DFT results

* Ba2Fe3F10 (space group P21/c): r2SCAN+U calculated band gap 3.05 eV
* AgScP2Se6 (space group P-31c, no. 163): HSE06 hybrid DFT calculated band gap 2.39 eV
* Y5Ir4Ag (space group P4/mmm, no. 123): r2SCAN meta-GGA calculated band gap 0.00 eV
* AgV2(P2O7)2 (space group P-1): HSE06 hybrid DFT calculated band gap 1.58 eV
* Cu3TiS4 (space group I-42m, no. 121): r2SCAN meta-GGA calculated band gap 0.00 eV
* KLiThTe3 (space group Cmcm, no. 63): HSE06 hybrid DFT calculated band gap 2.14 eV
* Cu3As4O6F6 (space group Cm, no. 8): HSE06 hybrid DFT calculated band gap 3.44 eV
* KSmPdO3 (space group C2/m, no. 12): HSE06 hybrid DFT (remark: 4f levels left out) calculated band gap 2.41 eV
* BaZrSi2O7 (space group C2, no. 5): HSE06 hybrid DFT calculated band gap 6.09 eV
* Cs2RbH3 (space group P-3m1): HSE06 hybrid DFT calculated band gap 3.34 eV
* TaFeRuIr (space group Pmmm, no. 47): r2SCAN meta-GGA calculated band gap 0.00 eV
* CaMnP4O12 (space group C2/c, no. 15): r2SCAN+U calculated band gap 4.94 eV
* YSc3Se2 (space group C2/m, no. 12): r2SCAN meta-GGA calculated band gap 0.00 eV
* matlockite-type SrBrF (space group P4/nmm, no. 129): HSE06 hybrid DFT calculated band gap 6.47 eV
* K2Hg3Te2 (space group C2/m, no. 12): HSE06 hybrid DFT calculated band gap 0.54 eV
* TlCrS2 (space group R3m, no. 160): HSE06 hybrid DFT calculated band gap 0.40 eV
* cubic perovskite SrTaO3 (space group Pm-3m, no. 221): r2SCAN meta-GGA calculated band gap 0.00 eV
* SrGa12O19 (space group P63mc, no. 186): HSE06 hybrid DFT calculated band gap 3.98 eV
* CaVF6 (space group C2/m, no. 12): HSE06 hybrid DFT calculated band gap 3.32 eV
* Ba5Nb2O10 (space group Cmc21): r2SCAN meta-GGA calculated band gap 3.20 eV
* KMnCuAs2 (space group I-4m2, no. 119): r2SCAN meta-GGA calculated band gap 0.00 eV
* tetragonal perovskite SrCrO3: HSE06 hybrid DFT calculated band gap 0.16 eV
* ThHfFe2H6 (space group R-3m, no. 166): HSE06 hybrid DFT calculated band gap 1.42 eV
* CsNO3 (space group Pmmn, no. 59): HSE06 hybrid DFT calculated band gap 5.23 eV
* TlCuMnBr6 (space group P312, no. 149): HSE06 hybrid DFT calculated band gap 0.00 eV
* MnCr2Te4 (space group Fdd2, no. 43): HSE06 hybrid DFT calculated band gap 0.00 eV
* Rb3AgMn2Br8 (space group P-3m1, no. 164): HSE06 hybrid DFT calculated band gap 3.68 eV
* LiInSnF6 (space group P-31c, no. 163): HSE06 hybrid DFT calculated band gap 4.42 eV
* SrAuSb (space group I41md, no. 109): HSE06 hybrid DFT calculated band gap 0.00 eV
* SmYS2I2 (space group Pmm2, no. 25): r2SCAN+rVV10 (remark: 4f levels left out) calculated band gap 2.92 eV
* InSnSe3 (space group P-1, no. 2): HSE06 hybrid DFT calculated band gap 0.00 eV
* Sc2MnGa3 (space group P63/mmc, no. 194): r2SCAN meta-GGA calculated band gap 0.00 eV